Simulation summary

PdBF7 (No. 4)
functional: DFT-r2SCAN
net spin moment: 0.03 μB/atom

BaRaSiS4 (No. 62)
functional: PBE0
bandgap calculated with the PBE0 hybrid functional: 4.99 eV

TiVB2O6 (No. 148)
functional: r2SCAN+U
max. atomic moment: 1.62 μ_B
magnetisation μ_0M: 0.38 T
min(E_non-FM) − E_FM: 3.4 meV per magnetic atom

indium chloride (InCl) (No. 129)
functional: DFT-HSE06
calculated smallest valence-to-conduction band separation at the same k-point: 2.15 eV